{"compound": "K2Si4O9", "space_group": "#2", "system": "(011) slab", "method": "r²SCAN", "ionization potential (IP) [eV]": 4.6}
{"compound": "Al2AsP", "space_group": "#115", "system": "(112) slab", "method": "r²SCAN", "ionization potential (IP) [eV]": 5.8}